Formula; Method; Remark; Result
R-3m KErTe2 (0001) with an I4/mcm AgAuF4 (112) overlayer; r²SCAN+rVV10; -; "separation work 0.63 J m-2; shortest nearest-neighbor distance across the interface 2.50 angstrom; interface dipole potential 4.53 eV"
P63/mmc Tm(10-10) on Pnma GeS(100); r²SCAN+rVV10 with HSE06 band edges; "this method failed a lab check: a barrier's change between two metals on one substrate; 4f levels left out"; "n-type barrier height 0.34 eV; p-type barrier height 1.35 eV"